DFT results

Crystal, System, Theory, Remark, Result
"Mg–Ar pair (neutral atoms, isolated)", for the lowest-energy unrestricted determinant found, scalar-relativistic ωB97M-V, unlike r2SCAN's, number of excess majority-spin electrons at a distance of 0.3 Å 0.00; number of excess majority-spin electrons at a distance of 0.4 Å 2; number of excess majority-spin electrons at a distance of 0.6 Å 0.00
an isolated pair of neutral Li and Ca atoms, "lowest electronic state found, spin-unrestricted", scalar-relativistic r2SCAN, -, number of excess majority-spin electrons at a distance of 1.3 Å 3; number of excess majority-spin electrons at a distance of 1.4 Å 3; number of excess majority-spin electrons at a distance of 1.5 Å 3; number of excess majority-spin electrons at a distance of 1.6 Å 3; number of excess majority-spin electrons at a distance of 1.8 Å 1; number of excess majority-spin electrons at a distance of 2.6 Å 1
"F–Ba pair (neutral atoms, isolated)", for the lowest-energy unrestricted determinant found, scalar-relativistic r2SCAN, -, number of excess majority-spin electrons at a distance of 0.5 Å 3; number of excess majority-spin electrons at a distance of 0.6 Å 1; number of excess majority-spin electrons at a distance of 0.7 Å 1; number of excess majority-spin electrons at a distance of 0.8 Å 1; number of excess majority-spin electrons at a distance of 0.9 Å 1; number of excess majority-spin electrons at a distance of 1 Å 1
"V–Kr pair (neutral atoms, isolated)", for the lowest-energy unrestricted determinant found, scalar-relativistic PBE0, unlike r2SCAN's, number of excess majority-spin electrons at a distance of 0.35 Å 3; number of excess majority-spin electrons at a distance of 1.4 Å 3